| compound | system | theory | remark | number of unrestored bonds in the slab between the remaining atoms, after relaxing | newly formed bond count in the slab among the atoms that remain, after relaxation |
|---|---|---|---|---|---|
| a-SiO2 (free OH areal density 1.4 nm⁻²) | one impact of a neutral 50 eV Ar atom, off-normal angle 30°, line of incidence missing O at 0.6 Å below the top by 1.65 Å and Si at 1.2 Å below the top by 1.90 Å, substrate at 0 K | r2SCAN molecular dynamics | not checked against measurements; one trajectory, not a mean; a learned potential made the glass | 2 | 2 |